Simulation summary

Compound & Space group & Theory & Remark & Energy relative to the composition-weighted average of CsRbClBr and CsRbClI in their P4mm forms [meV per atom] \\
\hline
orthorhombic Cs$_{3}$Rb$_{3}$Cl$_{3}$IBr$_{2}$ & Cmm2 & r²SCAN & doubtful: it includes the strain energy of another functional's geometry & 5.003 \\
orthorhombic Cs$_{3}$Rb$_{3}$Cl$_{3}$I$_{2}$Br & Cmm2 & GGA-PBE & doubtful: it includes the strain energy of another functional's geometry & 3.572 \\